crystal, space group, case, method, remark, result
dissociation of adsorbed HN(CH3)2 into adsorbed N(CH3)2 and H on Mo/Si-terminated tetragonal MoSi2(110), -, -, optB88-vdW//rev-vdW-DF2, not checked against measurements, ΔE_r (each adsorbed species calculated separately) 0.30 eV
gallium nitride (GaN), -, "Be substitutional on Ga, charge 0, spin 1/2, about C3v symmetry, nucleus: Ga with 4 N at 1.95 Å, 2.98 Å from the atom with the most spin", r2SCAN on HSE06 geometries, the isotropic part lacks core polarization; in a test radical the isotropic part was over 25% off the all-electron value, "⁶⁹Ga isotropic hyperfine coupling -7.35 MHz; b(⁶⁹Ga) (axial hf term, A∥ = a + 2b) 0.27 MHz"
Eu-doped tetragonal (P42/nmc) HfO2 with Eu on 18.8% of cation sites and compensating vacancies on 4.69% of O sites, -, "stress-free, one quasi-random Hf26Eu6O61 cell", DFT-LDA, "not checked against measurements; the tetragonal cell is distorted, and is tetragonal only on average; nearer to cubic than to tetragonal", "min(a_pc, b_pc, c_pc) 5.083 Å; intermediate edge length of the pseudocubic cell 5.088 Å; longest cell edge in the pseudocubic setting 5.104 Å"
the reaction SiH2I2* → SiHI2* + H* on Ni/Si-terminated NiSi(111) precovered with 1.9 dmap per nm², -, "1.54 nm² cell, dmap: 1-dimethylamino-2-propoxide", optB88-vdW//rev-vdW-DF2, not checked against measurements; the layer rearranges into a lower form than its reference; the layer has a lower arrangement that the search missed, ΔE_r (each adsorbed species calculated separately) -1.14 eV
magnesium oxide (MgO), -, "Sc substitutional on Mg adjacent to a F substitutional on O, in its lowest form at each charge", DD-r2SCAN, the spin is unsure; the supercell may bias an open shell's anisotropy; not checked against measurements, "minimum dE_f/dε over defect orientations for biaxial tensile strain in the (001) plane, charge state 0 -255 meV/%; (dE_f/dε_∥)_max over orientations, (001) biaxial strain, tension positive, q = 0 -177 meV/%; strain derivative of the defect formation energy for uniaxial stress along [110] (tensile strain positive), charge state 0, minimum over defect orientations -157 meV/%; strain derivative of the defect formation energy for uniaxial stress along [110] (tensile strain positive), charge state 0, maximum over defect orientations -50 meV/%"
bare Co(0001), -, "ordered monolayer of the carboxylic acid C7H5F9O2 (R-COOH → RCOO* + ½ H2, R = 1H,1H,2H,2H-perfluorohexyl), 2.72 molecules per nm², 1 per cell", optB88-vdW on rev-vdW-DF2 geometries, not checked against measurements; noisy by about 0.05 eV, WF of the uncoated surface 5.23 eV
amorphous GaZnO_x (Ga/Zn = 1/2), -, "Zn atom (bonded to 5 O at 1.91 to 2.48 Å), defect-free, quenched sample 4", r2SCAN with semicore states, such values missed their lab check; a learned potential made the glass, QCC C_Q for Zn-67 34.1 MHz
(0001) face of beta-Si3N4 carrying 6.0 OH and 6.0 NH groups per square nanometer, -, "etch step (*N)2Si(OH)2 + H2O(g) → (*N)Si(OH)3 + *NH (H2O breaking the Si-N back bond; once the site has reacted with 1 H2O; the site also has a dative bond to *NH2), 1.50 nm² cell", r2SCAN+rVV10, "the surface is metastable, as it has a lower form; so low a frequency is only rough", lower bound on the imaginary frequency of the transition state 169 cm⁻¹
decomposition of surface-bound Zr(CH3)2 to surface-bound Zr(CH2)(CH3) and H on Si-terminated ZrSi2(021) (c < a < b), -, -, rev-vdW-DF2, -, "d(C–H) at the transition state for the bond being cleaved 1.61 Å; ν_imag of the transition state (magnitude, slab frozen) 1080 cm⁻¹; total net Bader charge of the adsorbed species in the TS geometry -0.13 e; zero-point energy contribution to the forward activation barrier -0.13 eV"
In on Nb's site in amorphous NbN, -, mean over sites, DFT (r2SCAN), not checked against measurements; a learned potential made the glass; some hops differ from the host atom's; some hops end in hardly any well; sites were chosen for an easy hop of the host's atom, "vacancy-assisted diffusion activation energy measured from the Nb self-diffusion value (difference of migration barriers, less the binding to the vacancy) -1.47 eV"
amorphous In2O3, -, "O atom (bonded to 3 In at 2.02 to 2.12 Å) (the lower in coupling of 2 such), defect-free, quenched sample 6", r2SCAN with semicore states, such values missed their lab check; a learned potential made the glass, electric quadrupole coupling constant C_Q of the O-17 nucleus 5.27 MHz
a bilayer of HfSSe (Se-Hf-S from the bottom) on SnS2 in AbC BcA stacking, -, "sites lettered from the bottom, anions in capitals, strained to a common lattice", rev-vdW-DF2, not checked against measurements; sensitive to the choice of valence shells, E − E(AbC AbC) 17.27 meV per unit cell; vertical distance between the nearest atomic planes of adjacent layers 3.073 Å
V_O in a-In-Sn-O (In:Sn = 1:1), -, -, DFT (r2SCAN), a learned potential made the glass; not checked against measurements, "SD over sites of the lowest one-hop vacancy diffusion barrier, charge state +2 0.21 eV"
the second intermediate in the aqueous cleavage of the Si-N bond of Si(NH2)3-N(CH3)SiH3 (a cluster model of SiCN) by HF with H3O⁺, -, "3 further explicit waters, etchant at 1 mol/L, its parts already together, associative path; at this point: adduct", ωB97M-V/SMD//B3LYP-D4, -, Wiberg bond index of the newly formed Si–O bond 0.74
Cu2Al3, P-3m1, "free-standing 0.82 nm thick (11-20) film, 4 atomic layers", DFT (r2SCAN), -, density of states at the Fermi level 0.254 states/(eV atom)
amorphous SiO2 layer on beta-Ga2O3(001), -, O atom (bonded to 1 Si at 1.65 Å and 2 Ga at 1.96 to 2.11 Å; 0.1 Å into the amorphous SiO2 from the interface) in a stack, r2SCAN ΔSCF on HSE06 geometries, atoms' shifts narrowly missed their lab check; one small model of the interface; includes this model's interface dipole, "E_B(O 1s) − mean E_B(O 1s, β-Ga2O3 interior) 0.73 eV"